Simulation summary

NH* + O* → OH* + N* on an Hf/N-terminated HfN(100) slab
functional: RPBE//rev-vdW-DF2
remark: not checked against measurements
reaction energy at infinite separation of the adsorbed species: 1.07 eV

the reaction AlH(acac)* → Al(acac)* + H* on Al-terminated Ni2Al3(10-11), acac: acetylacetonate
functional: rev-vdW-DF2
remark: this method puts whole depositions too far uphill
reaction energy at infinite separation of the adsorbed species: 0.29 eV

the reaction H2* → 2 H* on Rh(111) precovered with 2.5 (MeCp) per nm², 1.57 nm² cell
functional: optB88-vdW//rev-vdW-DF2
remark: not checked against measurements; an adsorbed state may be short-lived; only a state on top of the layer, and a chemisorbed one may have been missed; it may split as it lands
reaction energy at infinite separation of the adsorbed species: -0.61 eV

reaction TiCpCl3* → TiCpCl2* + Cl* on Si/Ti-terminated C54-TiSi2(131) (axes a < b < c)
functional: optB88-vdW//rev-vdW-DF2
remark: this method puts whole depositions too far uphill
reaction energy at infinite separation of the adsorbed species: -1.52 eV

otherwise unpassivated GaSb(110) surface, reaction AsHC(CH3)3* → AsH* + H* + CH2C(CH3)2(g) (β-hydride elimination; the group's β H atom goes to a surface Sb atom that is three or more bonds from its site) at two bonded surface atoms (Ga-AsHC(CH3)3 and Sb-H), periodic surface cell, 1.58 nm²
functional: RPBE//r2SCAN+rVV10
remark: not checked against measurements
energy change of reaction, final state = separated products: 1.62 eV

reaction SiH3Cl* → SiH2Cl* + H* on Si-terminated PtSi(011) (axes b < a < c) precovered with 3.8 CH2CHCH2 per nm², cell cross-section 1.58 nm^2
functional: rev-vdW-DF2
remark: not checked against measurements
reaction energy at infinite separation of the adsorbed species: -0.55 eV

elementary step Mo(NH₃)P(PF₃)₄* → Mo(NH₃)P(PF₃)₃* + PF₃* on the Mo/N termination of β-Mo₂N(001)
functional: optB88-vdW//rev-vdW-DF2
remark: this method puts whole depositions too far uphill
reaction energy at infinite separation of the adsorbed species: -0.77 eV

reaction dmap* → CH3N(CH3)CH2C(CH3)O* + H* on Al/Cu-terminated η2-CuAl(001) (axes b < c < a), dmap: 1-dimethylamino-2-propoxide
functional: r2SCAN+rVV10//rev-vdW-DF2
remark: not checked against measurements
reaction energy at infinite separation of the adsorbed species: 0.34 eV

ALD surface step NH₃* + O* → NH₂* + OH* on Ru(101̄5) with 8.9 nm⁻² of preadsorbed O, cell cross-section 1.35 nm^2
functional: optB88-vdW//rev-vdW-DF2
remark: not checked against measurements; the layer rearranges into a higher form than its reference, and a lower one may exist; the search may have missed a lower arrangement of the layer
reaction energy at infinite separation of the adsorbed species: -0.02 eV

reaction CoO(EtCp)* → Co(EtCp)* + O* on Co(0001)
functional: r2SCAN+rVV10//rev-vdW-DF2
remark: this method puts whole depositions too far uphill
reaction energy at infinite separation of the adsorbed species: 0.12 eV

reaction [CH3][N]1[SiH]2[N]([CH3])[C]12[CH3]* → cyclo[C(CH3)(NCH3)N(CH3)SiH]* on Ni(111)
functional: RPBE//rev-vdW-DF2
remark: not checked against measurements
reaction energy at infinite separation of the adsorbed species: 1.78 eV

amorphous InGaZnO4, reaction In-O + HBr → In-Br + H-O of one molecule with one In-O bond, mean over 3 typical bonds
functional: r2SCAN+rVV10
remark: this method missed its lab check on reaction energies; a learned potential made the glass; the search is unsure in glasses with a metal; at some sites the attacked bond doesn't fully break
energy of the product minus that of the free molecule plus the empty glass: 1.56 eV

HN(CH₃)₂(a) → N(CH₃)₂(a) + H(a) on CoSi₂(110)-Co/Si
functional: RPBE//rev-vdW-DF2
remark: not checked against measurements
reaction energy at infinite separation of the adsorbed species: 0.11 eV

hydroxylated rutile SnO₂(110) with 4.7 terminal OH and 4.7 μ-OH per nm², reaction O-H* + InMe2(dmp) → O-InMe(dmp)* + CH4 (first ligand exchange; dmp = 3-dimethylaminopropyl), periodic surface cell, 1.29 nm²
functional: r2SCAN+rVV10
remark: not checked against measurements; other bonds change too; sensitive to the slab's thickness
overall reaction energy, from separated reactants to separated products: -1.93 eV
reaction energy ΔE, separated reactants → adsorbed products (before desorption): -2.13 eV
desorption energy of the gaseous product: 0.20 eV

amorphous Si2N2O, reaction Si-N + HCl → Si-Cl + H-N of one molecule with one Si-N bond, lowest found in a search over such bonds
functional: rev-vdW-DF2 on r2SCAN+rVV10 geometries
remark: the same calculation in r2SCAN+rVV10 missed its lab check on reaction energies; a learned potential made the glass
energy of the product minus that of the free molecule plus the empty glass: -1.03 eV

the reaction CH3C(C)CH* → CH3CCH* + C* on Al/Co-terminated CoAl(110)
functional: optB88-vdW//rev-vdW-DF2
remark: not checked against measurements
reaction energy at infinite separation of the adsorbed species: -0.63 eV

the reaction SiHI3* → SiI3* + H* on Si-terminated HfSi(210) (axes b < c < a)
functional: optB88-vdW//rev-vdW-DF2
remark: not checked against measurements; an adsorbate has partly split
reaction energy at infinite separation of the adsorbed species: -0.45 eV

diamond (111) (H-terminated apart from the reacting site), reaction SiH2(g) → SiH2* (addition to dangling bonds; the Si atom bridges the two sites) at two neighbouring top atoms (bare C and bare C), periodic surface cell, 0.88 nm²
functional: r2SCAN+rVV10
remark: not checked against measurements; a structure isn't fully relaxed; its electronic state is in doubt
reaction energy with the separated reactants as the zero of energy, to the product: -4.14 eV

amorphous phase of Y₂O₃, reaction Y-O + HBr → Y-Br + H-O of one molecule with one Y-O bond, one representative bond of length 2.45 Å between the attacked Y (bound to 7 O) and the departing O (bound to 4 Y, at 88°, 91° and 141° to the bond)
functional: PBE0-D3(BJ) on r2SCAN+rVV10 geometries
remark: the same calculation in r2SCAN+rVV10 missed its lab check on reaction energies; a learned potential made the glass; other bonds change too; the search is unsure in glasses with a metal; the molecule falls apart with no barrier; the attacked bond doesn't fully break
energy of the product minus that of the free molecule plus the empty glass: -0.99 eV

elementary step cyclo[C(CHO)CHCHCHCH]* → cyclo[C(CO)CHCHCHCH]* + H* on the Ir(100) surface
functional: RPBE//rev-vdW-DF2
remark: not checked against measurements
reaction energy at infinite separation of the adsorbed species: -0.36 eV

reaction Zr(N(CH3)2)3(Cp)* + H* → Zr(N(CH3)2)3* + CpH* on Si-terminated ZrSi2(021) (axes c < a < b)
functional: RPBE//rev-vdW-DF2
remark: this method puts whole depositions too far uphill
reaction energy at infinite separation of the adsorbed species: 0.08 eV

the reaction ZrBr4* + H* → ZrBr3* + HBr* on Al-terminated D023-ZrAl3(110)
functional: rev-vdW-DF2
remark: this method puts whole depositions too far uphill
reaction energy at infinite separation of the adsorbed species: 2.23 eV

the reaction AlH2(N(CH3)2)* → AlH2* + N(CH3)2* on Al-terminated NiAl(100)
functional: optB88-vdW//rev-vdW-DF2
remark: this method puts whole depositions too far uphill
reaction energy at infinite separation of the adsorbed species: 0.09 eV

otherwise clean germanium (001)-(2×1) surface, reaction C3H7* → H* + C3H6(g) (β-hydride elimination; the group's β H atom goes to a surface Ge atom that is two bonds from its site) at the two atoms of one dimer (Ge-C3H7 and Ge-H), periodic surface cell, 2.56 nm²
functional: rev-vdW-DF2//r2SCAN+rVV10
remark: not checked against measurements
energy change of reaction, final state = separated products: 1.68 eV
ΔEr to the adsorbed product state, prior to desorption: 1.04 eV
desorption energy of the gaseous product: 0.63 eV